formula; symmetry; theory; remark; enthalpy of formation [eV/atom]
Al2Pt7CaSr2; R-3m, no. 166; DFT (LDA); doubtful: it includes the strain energy of another functional's geometry; -0.97